Calculated properties

At the SevenNet-0 (machine-learned potential) level, a neutral Sb vacancy in LaPtSb (space group F-43m) (24-atom cell, from the pure elements) shows a formation energy of 2.2 eV.
At the PBE level, a neutral scandium vacancy defect (v_Sc) in ordered Sc0.5Al0.5N (space group P-6m2, #187) (vs. pure elements, 48 atoms/cell) (remark: doubtful: it includes the strain energy of another functional's geometry) shows a formation energy of 8.7 eV.
At the r²SCAN+rVV10 level, a neutral oxygen vacancy defect (v_O) in gold indium oxide AuInO2 (space group R-3m, #166) (vs. pure elements, 28 atoms/cell) (remark: doubtful: it includes the strain energy of another functional's geometry) shows a formation energy of 2.9 eV.
At the PBEsol level, a neutral N vacancy (next to 1 Mg) in Sr4MgZnN4 (space group Cmmm) (30-atom cell, from the pure elements) shows a formation energy of 1.3 eV.
At the PBE level, a neutral native nitrogen interstitial (N_i) in indium gallium aluminum nitride In2GaAlN4 (space group I-4, #82) (vs. pure elements, 32 atoms/cell) shows a formation energy of 4.2 eV.
According to PBEsol, a neutral interstitial carbon atom (C_i) in Ta (tantalum) (space group Im-3m, #229) (vs. pure elements, 32 atoms/cell) has a formation energy of -0.9 eV.
At the MACE-MPA-0 (machine-learned potential) level, a neutral zirconium antisite on the ruthenium site (Zr_Ru) in B2 ZrRu (Zr-rich environment, 32 atoms per supercell) shows a formation energy of 1.1 eV.
At the PBE level, a neutral selenium vacancy defect (v_Se) (site 2 of 3) in ordered WS0.5Se1.5 (space group P3m1, #156) (vs. pure elements, 24 atoms/cell) (remark: doubtful: it includes the strain energy of another functional's geometry) shows a formation energy of 2.6 eV.
At the TPSS level, a neutral interstitial hydrogen atom (H_i) in calcium lead telluride CaPbTe2 (space group P4/mmm, #123) (vs. pure elements, 32 atoms/cell) (remark: doubtful: it includes the strain energy of another functional's geometry) shows a formation energy of 1.6 eV.
At the PBE level, a neutral aluminum antisite on the phosphorus site (Al_P) in Al2 N1 P1 (space group R-3m, #166) (vs. pure elements, 28 atoms/cell) (remark: doubtful: it includes the strain energy of another functional's geometry) shows a formation energy of 1.1 eV.
According to r2SCAN, a neutral As-on-Ga antisite (site 2 of 6) in Ga6P5As (space group P3m1) (36-atom cell, from the pure elements) has a formation energy of 2.7 eV.
At the MACE-MPA-0 (machine-learned potential) level, a neutral oxygen vacancy defect (v_O) (5-fold site) in barium mercury zinc oxide Ba2HgZnO4 (space group P4/mmm, #123) (biaxial ε_∥ = +2%, (001) plane in the ordered lattice's basis, cell size 32 atoms, μ_i at pure-element values) shows a formation energy of 2.1 eV.